First-principles data

We ran LDA on polar orthorhombic Hf<sub>0.5</sub>Zr<sub>0.5</sub>O<sub>2</sub> with Ce substituting for 6.25% of the cations ((001) film at +1% biaxial strain, one quasi-random Hf15Zr15Ce2O64 cell, uniform polarization reversal with oxygen crossing the cation planes, through Pbcm) (remark: the same calculation in r2SCAN+rVV10 missed its lab check; real films switch at far lower fields) and found that its ideal coercive field from the steepest point of the switching energy profile, forward is 15.2 MV/cm and its homogeneous-switching coercive field from the path's steepest slope, backward is 15.2 MV/cm. We ran r²SCAN on wurtzite GaN in which Be replaces 4.17% of the cations and O replaces 4.17% of the anions (stress-free, one quasi-random Ga46Be2N46O2 cell, uniform polarization reversal through the layered hexagonal structure) (remark: the same calculation in r2SCAN+rVV10 missed its lab check; real films switch at far lower fields) and found that its ideal coercive field from the steepest point of the switching energy profile, forward is 37.1 MV/cm and its homogeneous-switching coercive field from the path's steepest slope, backward is 37.4 MV/cm. When polar orthorhombic ZrO<sub>2</sub> with Si substituting for 6.25% of the cations ((001) film at -1% biaxial strain, one quasi-random Zr30Si2O64 cell, uniform polarization reversal with the polar and spacer layers swapping roles) is calculated with r2SCAN+rVV10 (remark: this method missed its lab check; real films switch at far lower fields), the ideal coercive field from the steepest point of the switching energy profile, forward is 12.0 MV/cm and the homogeneous-switching coercive field from the path's steepest slope, backward is 12.4 MV/cm. When polar orthorhombic (Pca21) ZrO2 with La on 6.25% of the cation sites, Ce on 3.12% of the cation sites and compensating vacancies on 1.56% of the O sites (stress-free, one quasi-random Zr29La2CeO63 cell, uniform polarization reversal through the tetragonal structure) is calculated with r²SCAN (remark: the same calculation in r2SCAN+rVV10 missed its lab check; real films switch at far lower fields), the ideal coercive field from the steepest point of the switching energy profile, forward is 7.4 MV/cm and the homogeneous-switching coercive field from the path's steepest slope, backward is 3.5 MV/cm. We ran r²SCAN on polar orthorhombic ZrO<sub>2</sub> with Sn substituting for 25% of the cations (stress-free, one quasi-random Zr24Sn8O64 cell, uniform polarization reversal with the polar and spacer layers swapping roles) (remark: the same calculation in r2SCAN+rVV10 missed its lab check; real films switch at far lower fields) and found that its ideal coercive field from the steepest point of the switching energy profile, forward is 5.6 MV/cm and its homogeneous-switching coercive field from the path's steepest slope, backward is 5.4 MV/cm. When wurtzite AlN with Mg on 25% of the cation sites and Ta on 12.5% of the cation sites ((0001) film at -1% biaxial strain, one quasi-random Al30Mg12Ta6N48 cell, uniform polarization reversal through the layered hexagonal structure) is calculated with r2SCAN+rVV10 (remark: this method missed its lab check; real films switch at far lower fields), the ideal coercive field from the steepest point of the switching energy profile, forward is 27.3 MV/cm and the homogeneous-switching coercive field from the path's steepest slope, backward is 25.6 MV/cm. When Y,Ta-codoped polar orthorhombic HfO<sub>2</sub> (Pca2₁) with 12.5% Y and 12.5% Ta on the cation sites (stress-free, one quasi-random Hf24Y4Ta4O64 cell, uniform polarization reversal with oxygen crossing the cation planes, through Pbcm) is calculated with r2SCAN+rVV10 (remark: this method missed its lab check; real films switch at far lower fields), the ideal coercive field from the steepest point of the switching energy profile, forward is 17.1 MV/cm and the homogeneous-switching coercive field from the path's steepest slope, backward is 17.7 MV/cm. When polar orthorhombic (Pca21) ZrO<sub>2</sub> with Y on 6.25% of the cation sites and compensating vacancies on 1.56% of the O sites ((001) film at 0% biaxial strain, one quasi-random Zr30Y2O63 cell, uniform polarization reversal with the polar and spacer layers swapping roles) is calculated with GGA-PBEsol (remark: the same calculation in r2SCAN+rVV10 missed its lab check; real films switch at far lower fields), the ideal coercive field from the steepest point of the switching energy profile, forward is 7.3 MV/cm and the homogeneous-switching coercive field from the path's steepest slope, backward is 5.2 MV/cm. We ran GGA-PBEsol on polar o-phase (Pca21) HfO<sub>2</sub> containing uncompensated O vacancies at a site concentration of 1.56% ((111) film at +2% biaxial strain, Hf32O63 cell, uniform polarization reversal through the tetragonal structure) (remark: the same calculation in r2SCAN+rVV10 missed its lab check; real films switch at far lower fields) and found that its ideal coercive field from the steepest point of the switching energy profile, forward is 14.0 MV/cm and its homogeneous-switching coercive field from the path's steepest slope, backward is 15.3 MV/cm. We ran r2SCAN+rVV10 on polar orthorhombic (Pca21) ZrO<sub>2</sub> with Sc on 3.12% of the cation sites and F on 1.56% of the anion sites (stress-free, one quasi-random Zr31ScO63F cell, uniform polarization reversal with oxygen crossing the cation planes, through Pbcm) (remark: this method missed its lab check; real films switch at far lower fields) and found that its ideal coercive field from the steepest point of the switching energy profile, forward is 13.4 MV/cm and its homogeneous-switching coercive field from the path's steepest slope, backward is 13.4 MV/cm. We ran r2SCAN+rVV10 on polar orthorhombic (Pca21) Hf0.5Zr0.5O2 with La on 3.12% of the cation sites, Al on 3.12% of the cation sites and compensating vacancies on 1.56% of the O sites (stress-free, one quasi-random Hf15Zr15LaAlO63 cell, uniform polarization reversal with oxygen crossing the cation planes, through Pbcm) (remark: this method missed its lab check; real films switch at far lower fields) and found that its ideal coercive field from the steepest point of the switching energy profile, forward is 17.3 MV/cm and its homogeneous-switching coercive field from the path's steepest slope, backward is 14.6 MV/cm. When wz-ZnO:Na,Ga with 25% Na and 25% Ga as percentages of all cation sites (stress-free, one quasi-random Zn24Na12Ga12O48 cell, uniform polarization reversal through the layered hexagonal structure) is calculated with LDA (remark: the same calculation in r2SCAN+rVV10 missed its lab check; real films switch at far lower fields), the ideal coercive field from the steepest point of the switching energy profile, forward is 12.2 MV/cm and the homogeneous-switching coercive field from the path's steepest slope, backward is 13.6 MV/cm. We ran GGA-PBEsol on La,Ta-codoped polar orthorhombic Hf<sub>0.5</sub>Zr<sub>0.5</sub>O<sub>2</sub> (Pca2₁) with 6.25% La and 6.25% Ta on the cation sites (stress-free, one quasi-random Hf14Zr14La2Ta2O64 cell, uniform polarization reversal with oxygen crossing the cation planes, through Pbcm) (remark: the same calculation in r2SCAN+rVV10 missed its lab check; real films switch at far lower fields) and found that its ideal coercive field from the steepest point of the switching energy profile, forward is 16.7 MV/cm and its homogeneous-switching coercive field from the path's steepest slope, backward is 15.9 MV/cm. We ran r²SCAN on polar orthorhombic (Pca21) ZrO2 with Lu on 3.12% of the cation sites and Nb on 3.12% of the cation sites (stress-free, one quasi-random Zr30LuNbO64 cell, uniform polarization reversal with oxygen crossing the cation planes, through Pbcm) (remark: the same calculation in r2SCAN+rVV10 missed its lab check; real films switch at far lower fields) and found that its ideal coercive field from the steepest point of the switching energy profile, forward is 14.7 MV/cm and its homogeneous-switching coercive field from the path's steepest slope, backward is 14.8 MV/cm. When polar orthorhombic (Pca21) HfO<sub>2</sub> with Al on 6.25% of the cation sites and compensating vacancies on 1.56% of the O sites ((111) film at +2% biaxial strain, one quasi-random Hf30Al2O63 cell, uniform polarization reversal through the tetragonal structure) is calculated with r2SCAN+rVV10 (remark: this method missed its lab check; the tetragonal structure is distorted; real films switch at far lower fields), the ideal coercive field from the steepest point of the switching energy profile, forward is 13.1 MV/cm and the homogeneous-switching coercive field from the path's steepest slope, backward is 7.6 MV/cm. When wurtzite ZnO with Mg on 4.17% of the cation sites (stress-free, one quasi-random Zn46Mg2O48 cell, uniform polarization reversal through the layered hexagonal structure) is calculated with r2SCAN+rVV10 (remark: this method missed its lab check; real films switch at far lower fields), the ideal coercive field from the steepest point of the switching energy profile, forward is 17.3 MV/cm and the homogeneous-switching coercive field from the path's steepest slope, backward is 17.2 MV/cm. When polar orthorhombic (Pca21) HfO<sub>2</sub> with Mg on 3.12% of the cation sites and compensating vacancies on 1.56% of the O sites ((001) film at +1% biaxial strain, one quasi-random Hf31MgO63 cell, uniform polarization reversal through the tetragonal structure) is calculated with r²SCAN (remark: the same calculation in r2SCAN+rVV10 missed its lab check; the tetragonal structure is distorted; real films switch at far lower fields), the ideal coercive field from the steepest point of the switching energy profile, forward is 16.3 MV/cm and the homogeneous-switching coercive field from the path's steepest slope, backward is 13.3 MV/cm. When polar orthorhombic (Pca21) HfO<sub>2</sub> with Sr on 3.12% of the cation sites and compensating vacancies on 1.56% of the O sites ((001) film at -1% biaxial strain, one quasi-random Hf31SrO63 cell, uniform polarization reversal with oxygen crossing the cation planes, through Pbcm) is calculated with LDA (remark: the same calculation in r2SCAN+rVV10 missed its lab check; real films switch at far lower fields), the ideal coercive field from the steepest point of the switching energy profile, forward is 21.8 MV/cm and the homogeneous-switching coercive field from the path's steepest slope, backward is 20.9 MV/cm. We ran LDA on wurtzite AlN with Lu on 16.7% of the cation sites ((0001) film at 0% biaxial strain, one quasi-random Al40Lu8N48 cell, uniform polarization reversal through the layered hexagonal structure) (remark: the same calculation in r2SCAN+rVV10 missed its lab check; real films switch at far lower fields) and found that its ideal coercive field from the steepest point of the switching energy profile, forward is 30.5 MV/cm and its homogeneous-switching coercive field from the path's steepest slope, backward is 30.3 MV/cm. We ran r2SCAN+rVV10 on yttrium-doped wurtzite GaN (16.7% of cation sites) ((0001) film at 0% biaxial strain, one quasi-random Ga40Y8N48 cell, uniform polarization reversal through the layered hexagonal structure) (remark: this method missed its lab check; real films switch at far lower fields) and found that its ideal coercive field from the steepest point of the switching energy profile, forward is 36.9 MV/cm and its homogeneous-switching coercive field from the path's steepest slope, backward is 37.0 MV/cm. When polar orthorhombic (Pca21) ZrO2 with Ba on 3.12% of the cation sites and compensating vacancies on 1.56% of the O sites ((111) film at -3% biaxial strain, one quasi-random Zr31BaO63 cell, uniform polarization reversal with oxygen crossing the cation planes, through Pbcm) is calculated with r²SCAN (remark: the same calculation in r2SCAN+rVV10 missed its lab check; real films switch at far lower fields), the ideal coercive field from the steepest point of the switching energy profile, forward is 13.2 MV/cm and the homogeneous-switching coercive field from the path's steepest slope, backward is 15.3 MV/cm. We ran LDA on lutetium-doped wurtzite GaN (16.7% of cation sites) ((0001) film at +1% biaxial strain, one quasi-random Ga40Lu8N48 cell, uniform polarization reversal through the layered hexagonal structure) (remark: the same calculation in r2SCAN+rVV10 missed its lab check; real films switch at far lower fields) and found that its ideal coercive field from the steepest point of the switching energy profile, forward is 33.0 MV/cm and its homogeneous-switching coercive field from the path's steepest slope, backward is 33.3 MV/cm. We ran r2SCAN+rVV10 on scandium-doped wurtzite GaN (50% of cation sites) ((0001) film at 0% biaxial strain, one quasi-random Ga24Sc24N48 cell, uniform polarization reversal through the layered hexagonal structure) (remark: this method missed its lab check; real films switch at far lower fields) and found that its ideal coercive field from the steepest point of the switching energy profile, forward is 15.6 MV/cm and its homogeneous-switching coercive field from the path's steepest slope, backward is 15.5 MV/cm. When polar orthorhombic (Pca21) HfO2 with Al on 3.12% of the cation sites and F on 1.56% of the anion sites (stress-free, one quasi-random Hf31AlO63F cell, uniform polarization reversal through the tetragonal structure) is calculated with r²SCAN (remark: the same calculation in r2SCAN+rVV10 missed its lab check; the tetragonal structure is distorted; real films switch at far lower fields), the ideal coercive field from the steepest point of the switching energy profile, forward is 19.8 MV/cm and the homogeneous-switching coercive field from the path's steepest slope, backward is 18.9 MV/cm. We ran r2SCAN+rVV10 on polar orthorhombic (Pca21) ZrO<sub>2</sub> with Mg on 6.25% of the cation sites and compensating vacancies on 3.12% of the O sites (stress-free, one quasi-random Zr30Mg2O62 cell, uniform polarization reversal with the polar and spacer layers swapping roles) (remark: this method missed its lab check; real films switch at far lower fields) and found that its ideal coercive field from the steepest point of the switching energy profile, forward is 7.6 MV/cm and its homogeneous-switching coercive field from the path's steepest slope, backward is 3.6 MV/cm. When polar orthorhombic (Pca21) Hf<sub>0.5</sub>Zr<sub>0.5</sub>O<sub>2</sub> with La on 6.25% of the cation sites and compensating vacancies on 1.56% of the O sites ((111) film at -2% biaxial strain, one quasi-random Hf15Zr15La2O63 cell, uniform polarization reversal through the tetragonal structure) is calculated with GGA-PBEsol (remark: the same calculation in r2SCAN+rVV10 missed its lab check; real films switch at far lower fields), the ideal coercive field from the steepest point of the switching energy profile, forward is 7.1 MV/cm and the homogeneous-switching coercive field from the path's steepest slope, backward is 3.7 MV/cm. When wurtzite ZnO with Mg on 50% of the cation sites, with the dopants filling whole columns along c (stress-free, Zn24Mg24O48 cell, uniform polarization reversal through the layered hexagonal structure) is calculated with r2SCAN+rVV10 (remark: this method missed its lab check; real films switch at far lower fields), the ideal coercive field from the steepest point of the switching energy profile, forward is 10.5 MV/cm and the homogeneous-switching coercive field from the path's steepest slope, backward is 10.5 MV/cm. When Pca21-phase HfO<sub>2</sub> doped with 6.25% Gd and 3.12% Ce (cation-site basis) and containing 1.56% compensating O vacancies (O-site basis) (stress-free, one quasi-random Hf29Gd2CeO63 cell, uniform polarization reversal with oxygen crossing the cation planes, through Pbcm) is calculated with r²SCAN (remark: the same calculation in r2SCAN+rVV10 missed its lab check; real films switch at far lower fields), the ideal coercive field from the steepest point of the switching energy profile, forward is 17.7 MV/cm and the homogeneous-switching coercive field from the path's steepest slope, backward is 20.9 MV/cm. We ran LDA on wurtzite AlN with Ca on 12.5% of the cation sites and Ge on 12.5% of the cation sites (stress-free, one quasi-random Al36Ca6Ge6N48 cell, uniform polarization reversal through the layered hexagonal structure) (remark: the same calculation in r2SCAN+rVV10 missed its lab check; real films switch at far lower fields) and found that its ideal coercive field from the steepest point of the switching energy profile, forward is 29.8 MV/cm and its homogeneous-switching coercive field from the path's steepest slope, backward is 28.4 MV/cm. We ran r2SCAN+rVV10 on yttrium-doped wurtzite GaN (50% of cation sites) (stress-free, one quasi-random Ga24Y24N48 cell, uniform polarization reversal through the layered hexagonal structure) (remark: this method missed its lab check; real films switch at far lower fields) and found that its ideal coercive field from the steepest point of the switching energy profile, forward is 14.7 MV/cm and its homogeneous-switching coercive field from the path's steepest slope, backward is 14.4 MV/cm. We ran r²SCAN on polar orthorhombic (Pca21) HfO<sub>2</sub> with Pb on 6.25% of the cation sites and compensating vacancies on 3.12% of the O sites (stress-free, one quasi-random Hf30Pb2O62 cell, uniform polarization reversal through the tetragonal structure) (remark: the same calculation in r2SCAN+rVV10 missed its lab check; the tetragonal structure is distorted; real films switch at far lower fields) and found that its ideal coercive field from the steepest point of the switching energy profile, forward is 20.9 MV/cm and its homogeneous-switching coercive field from the path's steepest slope, backward is 13.9 MV/cm. When wurtzite AlN with Zn on 8.33% of the cation sites and Si on 8.33% of the cation sites (stress-free, one quasi-random Al40Zn4Si4N48 cell, uniform polarization reversal through the layered hexagonal structure) is calculated with GGA-PBEsol (remark: the same calculation in r2SCAN+rVV10 missed its lab check; real films switch at far lower fields), the ideal coercive field from the steepest point of the switching energy profile, forward is 29.5 MV/cm and the homogeneous-switching coercive field from the path's steepest slope, backward is 30.2 MV/cm.